B3LYP predicts that BiSb5Se4S2Te3 (P1) (remark: doubtful: it includes the strain energy of another functional's geometry) has an energy of mixing from Bi6Se4S2Te3 and Sb6Se4S2Te3 in the P-1 structure of 2.458 meV/atom.